DFT results

crystal & symmetry & case & theory & remark & electron effective mass m* [m₀] \\
\hline
ScAl$_3$O$_6$ (scandium aluminum oxide) & Cm, #8 & lattice fixed to that of ScGa$_3$O$_6$ & DFT-PBEsol & doubtful: this method may have relaxed the cell to another structure than the given one & 0.40 \\